We ran r²SCAN on O vacancy with added Cl near the amorphous SiO2/amorphous InGaZnO4 interface (model 2) (a-SiO2 side of interface 1, d = 0.4 Å) (remark: one site in one model; includes a wider rearrangement of the stack; not checked against measurements) and found that its energy change on passivation, atoms exchanged with Cl2 molecules, Fermi level at midgap of amorphous InGaZnO4 (negative if exothermic) is -3.14 eV and its ΔE of the reaction defect + HCl → passivated defect + 1/2 H2 at EF = midgap of amorphous InGaZnO4 (ΔE < 0 exothermic) is -2.17 eV.